Calculated properties

formula	case	theory	remark	log10 of the relative uptake rate on Mo(110) versus SiO₂ at 150 °C	log10 of the relative uptake rate on Mo(110) versus SiO₂ at 250 °C	log10 of the relative uptake rate on Mo(110) versus SiO₂ at 350 °C
pair of bare Mo(110) and, as its reference, amorphous SiO₂ with 4.1 OH/nm²	initial uptake of Mo(CO)6 after the inhibitor 1-octanethiol (100 Pa; a full layer wherever it stays), P_prec = 10 Pa	transition-state theory on optB88-vdW//r2SCAN+rVV10 (no better than guessing on published processes)	r2SCAN+rVV10 missed its lab check on sticking probabilities; first steps on ideal surfaces, not a film's selectivity; one patch of a glass that a learned potential made; the slab has a lower form; this approach missed its lab check on selectivity; uptake on Mo(110) is rough	-41.5	-34.2	-29.2